Simulation summary

ordered YIn₀.₂Al₀.₈ in P4/mmm, tetragonal, (110) face, 5.1-Å-thick slab
functional: r2SCAN
⟨dNN⟩: 3.125 Å
film thickness (nucleus to nucleus): 3.369 Å
separation of the closest pair of atoms: 3.107 Å

RhGa4 in P-421c, (001) surface, 9.7 Å film
functional: r2SCAN
⟨dNN⟩: 2.507 Å
film thickness (nucleus to nucleus): 8.658 Å
separation of the closest pair of atoms: 2.472 Å

BaAuIn₃ in I4mm, tetragonal, (100) face, 4.7-Å-thick slab
functional: r2SCAN
⟨dNN⟩: 2.906 Å
film thickness (nucleus to nucleus): 3.212 Å
separation of the closest pair of atoms: 2.775 Å

ErAu4 in I4/m, (101) surface, 3.5 Å film
functional: PBEsol
⟨dNN⟩: 2.779 Å
film thickness (nucleus to nucleus): 2.871 Å
separation of the closest pair of atoms: 2.689 Å

YPtGa₄ in Cmcm, orthorhombic, (110) face, 12.2-Å-thick slab
functional: r2SCAN
⟨dNN⟩: 2.602 Å
film thickness (nucleus to nucleus): 11.34 Å
separation of the closest pair of atoms: 2.438 Å

Ti₃W₄ in Fmm2, orthorhombic, (010) face, 11.3-Å-thick slab
functional: r2SCAN
⟨dNN⟩: 2.686 Å
film thickness (nucleus to nucleus): 9.361 Å
separation of the closest pair of atoms: 2.624 Å

Nb₅Cu in P4/mmm, tetragonal, (110) face, 4.7-Å-thick slab
functional: r2SCAN
⟨dNN⟩: 2.615 Å
film thickness (nucleus to nucleus): 2.517 Å
separation of the closest pair of atoms: 2.578 Å

MoNiSi in Pnma, (100) surface, 11.9 Å film
functional: r2SCAN
⟨dNN⟩: 2.349 Å
film thickness (nucleus to nucleus): 11.60 Å
separation of the closest pair of atoms: 2.194 Å

MgMnAu₂ in Fm3̄m, cubic, (110) face, 6.8-Å-thick slab
functional: r2SCAN
⟨dNN⟩: 2.757 Å
film thickness (nucleus to nucleus): 4.699 Å
separation of the closest pair of atoms: 2.709 Å

NbPt₄Pd₂, (110) slab, approximately 11 Å thick, indexed in the ordered unit cell, with Au on the outermost Pd sites
functional: PBEsol
⟨dNN⟩: 2.668 Å
thickness between the outermost atoms: 9.785 Å
nearest-neighbor distance between a substituted site and the rest of the film: 2.744 Å

La₆RhCo₂ in P3̄1m, trigonal, (112̄0) face, 3.5-Å-thick slab
functional: r2SCAN
⟨dNN⟩: 2.552 Å
film thickness (nucleus to nucleus): 1.383 Å
separation of the closest pair of atoms: 2.459 Å

W6Ag in R-3, (10-10) surface, 6.9 Å film
functional: r2SCAN
⟨dNN⟩: 2.613 Å
film thickness (nucleus to nucleus): 5.807 Å
separation of the closest pair of atoms: 2.569 Å

SrPd₂InSi in P4/nmm, tetragonal, (100) face, 8.7-Å-thick slab
functional: r2SCAN
⟨dNN⟩: 2.622 Å
film thickness (nucleus to nucleus): 6.854 Å
separation of the closest pair of atoms: 2.356 Å

Pd₂NiAu₃Sn₆ in C2/m, monoclinic, (110) face, 8.1-Å-thick slab
functional: r2SCAN
⟨dNN⟩: 2.655 Å
film thickness (nucleus to nucleus): 7.123 Å
separation of the closest pair of atoms: 2.581 Å

HfFeIrGa in F4̄3m, cubic, (110) face, 4.3-Å-thick slab
functional: r2SCAN
⟨dNN⟩: 2.551 Å
film thickness (nucleus to nucleus): 2.408 Å
separation of the closest pair of atoms: 2.544 Å

Al₈Si in I4/mmm, tetragonal, (101) face, 3.6-Å-thick slab
functional: r2SCAN
⟨dNN⟩: 2.755 Å
film thickness (nucleus to nucleus): 2.546 Å
separation of the closest pair of atoms: 2.726 Å